First-principles data

CHCHCHC adsorbed on Si-terminated hexagonal MoSi2(10-11) was studied in optB88-vdW//rev-vdW-DF2 (remark: the same calculation in rev-vdW-DF2 missed its lab check), where its formation energy (against CH4(g) and H2(g)) equals 4.36 eV.

adsorbed CH3CH(C)NCHCNC on Ni(111) was studied in r²SCAN+rVV10//rev-vdW-DF2 (remark: the same calculation in rev-vdW-DF2 missed its lab check), where its formation energy (against CH4(g), NH3(g) and H2(g)) equals 9.26 eV.

adsorbed CHCH2OH on Co(0001) was studied in optB88-vdW//rev-vdW-DF2 (remark: the same calculation in rev-vdW-DF2 missed its lab check), where its formation energy (against CH4(g), H2O(g) and H2(g)) equals 2.07 eV.

Within rev-vdW-DF2, CHCHCHCHC/C54-TiSi2(111) (Si-terminated) (remark: this method missed its lab check; the surface itself rearranges) is found to have a formation energy (against CH4(g) and H2(g)) of 5.62 eV.

CNH adsorbed on the Si-terminated NbSi2(10-12) surface was studied in rev-vdW-DF2 (remark: this method missed its lab check), where its formation energy (against CH4(g), NH3(g) and H2(g)) equals 1.17 eV.

IrF adsorbed on Ir(211) precovered with 16.4 B per nm² (1.09 nm² cell) was studied in optB88-vdW//rev-vdW-DF2 (remark: the same calculation in rev-vdW-DF2 missed its lab check on clean surfaces), where its formation energy (against Ir(s), HF(g) and H2(g)) equals -0.87 eV and its change in adsorption energy from the clean surface (positive if weaker) equals -0.56 eV.

STHs (O-O peroxide defect, q = +2) in a-Ga-Zn-O (Ga/Zn = 1/2) (on atoms within a few Å of an O site at the top of the valence band, originally bonded to Zn at 1.89 Å, Zn at 1.94 Å, Zn at 1.96 Å, Zn at 1.97 Å, Fermi level at the conduction band minimum, against the perfect film) was studied in hybrid DFT (HSE06) (remark: a learned potential made the glass; not checked against measurements, and a related check on crystals missed; one site in one model), where its formation energy (charge +2) equals 4.91 eV.

Within RPBE//rev-vdW-DF2, a cyclo[C(CH2CH3)(Si)CHCHCHCH] adsorbate on Ni-terminated Ni2Si(100) in the δ phase (setting with b < a < c) (remark: the same calculation in rev-vdW-DF2 missed its lab check) is found to have a formation energy (against CH4(g), SiH4(g) and H2(g)) of 7.10 eV.

an O vacancy near the nitrided SiO2/4H-SiC interface (polar faces) (5.5 Å into the amorphous SiO2 from interface 1, the Si face, (0001), of 4H-SiC against nitrided SiO2, at a site bonded to 2 Si, Fermi level at the VBM of 4H-SiC, against O2 molecules) was studied in DFT (r2SCAN) (remark: one site in one model; not converged with the cell's size; not checked against measurements), where its formation energy (charge +2) equals 6.34 eV and its formation energy (charge +1) equals 6.87 eV.

Within r²SCAN+rVV10//rev-vdW-DF2, SiH2N(C(CH3)(NCH3))(CH3) adsorbed on Ru/Si-terminated CsCl-type RuSi(110) (remark: the same calculation in rev-vdW-DF2 missed its lab check) is found to have a formation energy (against CH4(g), NH3(g), SiH4(g) and H2(g)) of 2.47 eV.

F interstitial in amorphous In-Ga-Zn-O (In:Ga:Zn = 2:2:1) (fluoride site in the -1 state, F–cation distances 1.96 Å (Zn) and 2.10 Å (In), E_F at the CB edge, ref. ½F2) was studied in hybrid DFT (HSE06) (remark: a learned potential made the glass; not checked against measurements; one site in one model), where its formation energy (charge -1) equals -3.33 eV.

AlClF adsorbed on Al-terminated γ-TiAl(110) was studied in rev-vdW-DF2 (remark: this method missed its lab check), where its formation energy (against Al(s), HCl(g), HF(g) and H2(g)) equals -3.77 eV.